crystal, symmetry, theory, lowest optical phonon at the zone centre (negative if imaginary) [cm⁻¹]
La₂AgCu, P4/mmm, r2SCAN, 62.40
PbSnSe₂, P4/mmm, SevenNet-l3i5 (machine-learned potential), -57.75